First-principles data

[HSE06 ΔSCF on r²SCAN+rVV10 geometries] chlorinated α-Al2O3(0001), with 5.1 terminal Cl and 5.1 bridging OH per nm², surface Al atom (bonded to 6 O; 3.6 Å below the surface's top heavy atom; one of 14 alike) (remark: its lab check passed, but had no case like this): Al 2p3/2 binding energy shift relative to the substrate peak = -0.27 eV